Computed values

r²SCAN+D3(BJ) predicts that SnZnSe2 (P3m1) has a formation energy of -0.48 eV/atom. MEAM (force field) predicts that MnFeCo6 (Pmmm) has an energy relative to the Cmmm order of 0.629 meV/atom. r2SCAN predicts that Nb7Mo (I4/mmm) (remark: without LO-TO splitting) has a highest zone-center phonon of 228 cm-1. MACE-MPA-0 (machine-learned potential) predicts that KHBr2 (I4/mcm) (+4.5% shear strain between [001] and [100]) has an energy relative to the unstrained cell of 0.838 meV/atom and a shear stress of 0.206 GPa.